Computed values

crystal & symmetry & system & theory & remark & result \\
\hline
B19 TiPt & Pmma & Zn substituting for Pt, 1 in 16 & DFT-PBE & - & electronic DOS in a window of about ±0.4 eV centered on the Fermi energy 1.015 states/eV per atom \\
Hf$_3$Ge$_2$ & P4/mbm, no. 127 & Mo-on-Hf substitution (6-fold site), 1 out of 18 & vdW-DF-C09 & - & electronic DOS in a window of about ±0.4 eV centered on the Fermi energy 0.589 states/eV per atom \\
NbSi$_5$C$_6$ & P3m1, no. 156 & - & GFN1-xTB (tight binding) & - & electronic DOS in a window of about ±0.4 eV centered on the Fermi energy 0.296 states/eV per atom \\
V2TaMoC4 & C2/m & - & DFT-PBE & - & electronic DOS in a window of about ±0.4 eV centered on the Fermi energy 0.482 states/eV per atom \\
TiHf3C3N & R3m & neutral C vacancy (site 2 of 3), 32-atom cell & DFT-PBE & - & electronic DOS in a window of about ±0.4 eV centered on the Fermi energy 0.228 states/eV per atom \\
MoReS$_2$Te$_2$ & Imm2, no. 44 & In-on-Mo substitution, 1 out of 4 & DFT-PBE & - & electronic DOS in a window of about ±0.4 eV centered on the Fermi energy 0.415 states/eV per atom \\
In2GaAs2Sb & P3m1 & neutral As-on-Sb antisite, 24-atom cell & DFT-PBEsol & - & electronic DOS in a window of about ±0.4 eV centered on the Fermi energy 0.070 states/eV per atom \\
Ti4CN3 & Pmmm & - & PW91 & - & electronic DOS in a window of about ±0.4 eV centered on the Fermi energy 0.357 states/eV per atom \\
Ni$_2$Al$_5$ & P6$_3$/mmc, no. 194 & Co-on-Ni substitution (9-fold site), 1 out of 8 & DFT-PBEsol & - & electronic DOS in a window of about ±0.4 eV centered on the Fermi energy 0.358 states/eV per atom \\
NiRhCuAl & Pmm2, no. 25 & - & RPBE & - & electronic DOS in a window of about ±0.4 eV centered on the Fermi energy 0.785 states/eV per atom \\
LuNi4As2 & P42/mnm & - & DFT-PBEsol & - & electronic DOS in a window of about ±0.4 eV centered on the Fermi energy 0.708 states/eV per atom \\
L12 Pt3Fe & Pm-3m & neutral Pt vacancy, 32-atom cell & DFT (LDA) & - & electronic DOS in a window of about ±0.4 eV centered on the Fermi energy 1.089 states/eV per atom; spin polarisation near the Fermi level -33.16 %; total spin moment m$_s$ of the cell 31.72 μ_B; highest spin magnetic moment among all atomic sites 3.120 μ_B \\
Si$_2$CGe & P$\bar{4}$m2, no. 115 & - & GFN1-xTB (tight binding) & - & electronic DOS in a window of about ±0.4 eV centered on the Fermi energy 0.133 states/eV per atom \\
Ru2CoSn & Fm-3m & neutral Sn-on-Co antisite, 32-atom cell & rSCAN & - & electronic DOS in a window of about ±0.4 eV centered on the Fermi energy 0.934 states/eV per atom; spin polarisation near the Fermi level -49.56 %; total spin moment m$_s$ of the cell 23.78 μ_B; highest spin magnetic moment among all atomic sites 2.243 μ_B \\
epsilon-Ti2N & P42/mnm & neutral N vacancy, 24-atom cell & TPSS & - & electronic DOS in a window of about ±0.4 eV centered on the Fermi energy 0.626 states/eV per atom \\
half-Heusler MgCuSn & - & neutral interstitial B atom, 24-atom supercell & DFT (LDA) & - & electronic DOS in a window of about ±0.4 eV centered on the Fermi energy 0.313 states/eV per atom \\
Zr$_2$CN & P4/mmm, no. 123 & - & DFT-PBE & - & electronic DOS in a window of about ±0.4 eV centered on the Fermi energy 0.241 states/eV per atom \\
Cu$_2$SnBi & P$\bar{6}$m2, no. 187 & In-on-Sn substitution, 1 out of 8 & DFT-PBE & doubtful & electronic DOS in a window of about ±0.4 eV centered on the Fermi energy 0.406 states/eV per atom \\
cubic Laves phase SrPd$_2$ & Fd$\bar{3}$m, no. 227 & neutral vacant Sr site, 24-atom supercell & DFT-PBE & - & electronic DOS in a window of about ±0.4 eV centered on the Fermi energy 0.451 states/eV per atom \\
D019 YAl$_3$ & - & - & DFT (LDA) & - & electronic DOS in a window of about ±0.4 eV centered on the Fermi energy 0.324 states/eV per atom \\
NbSnS$_3$Se & P3m1, no. 156 & - & DFT (LDA) & - & electronic DOS in a window of about ±0.4 eV centered on the Fermi energy 0.384 states/eV per atom \\
In$_3$AsSb$_2$ & P$\bar{3}$m1, no. 164 & neutral interstitial H atom, 24-atom supercell & DFT-PBE & - & electronic DOS in a window of about ±0.4 eV centered on the Fermi energy 0.418 states/eV per atom \\
BaHfAl$_4$ & R3m, no. 160 & neutral vacant Hf site, 24-atom simulation cell, +1% equibiaxial strain parallel to (111) & DFT-PBE & - & electronic DOS in a window of about ±0.4 eV centered on the Fermi energy 0.626 states/eV per atom \\
Pd$_6$Si$_2$Ge & P3, no. 143 & neutral vacant Si site (site 2 of 2), 27-atom supercell & DFT-r2SCAN & - & electronic DOS in a window of about ±0.4 eV centered on the Fermi energy 0.325 states/eV per atom \\
CrMoN$_2$ & P$\bar{3}$m1, no. 164 & - & revTPSS & doubtful & electronic DOS in a window of about ±0.4 eV centered on the Fermi energy 0.667 states/eV per atom \\
PdNb$_2$Se$_5$S & - & two-dimensional (2D) nanosheet & DFT-PBEsol & - & electronic DOS in a window of about ±0.4 eV centered on the Fermi energy 0.207 states/eV per atom; alloy formation energy referenced to the corresponding PdNb$_2$S$_6$ and PdNb$_2$Se$_6$ sheets -1.431 meV atom⁻¹ \\
Ga$_2$PSb & P3m1, no. 156 & Te-on-Sb substitution, 1 out of 9 & PBE+D3 & doubtful & electronic DOS in a window of about ±0.4 eV centered on the Fermi energy 0.122 states/eV per atom \\
Ti$_2$NbCN$_2$ & Immm, no. 71 & Mo-on-Ti substitution, 25% Mo-doped & DFT-PBEsol & - & electronic DOS in a window of about ±0.4 eV centered on the Fermi energy 0.401 states/eV per atom \\
L12 Co$_3$Pd & - & - & DFT-PBE & - & electronic DOS in a window of about ±0.4 eV centered on the Fermi energy 1.075 states/eV per atom; spin polarisation near the Fermi level -74.66 %; highest spin magnetic moment among all atomic sites 1.897 μ_B; direction-averaged Drude plasma frequency 6.598 eV; (ρλ)_avg over directions 6.175 10⁻¹⁶ Ω m²; enthalpy of mixing ΔH$_{mix}$ with respect to pure Fm$\bar{3}$m palladium and Fm$\bar{3}$m cobalt 52.16 meV atom⁻¹ \\
HfTiBN & R3m & Se substituting for B, 14.3% Se & DFT-PBE & - & electronic DOS in a window of about ±0.4 eV centered on the Fermi energy 0.261 states/eV per atom \\
Ga$_4$N$_2$PAs & P3m1, no. 156 & Cd-on-Ga substitution (next to 4 N), 25% Cd-doped & optB86b-vdW & - & electronic DOS in a window of about ±0.4 eV centered on the Fermi energy 0.240 states/eV per atom \\
Ge$_9$Sn & R3m, no. 160 & neutral vacant Ge site (site 6 of 9), 30-atom supercell & DFT-PBEsol & - & electronic DOS in a window of about ±0.4 eV centered on the Fermi energy 0.230 states/eV per atom \\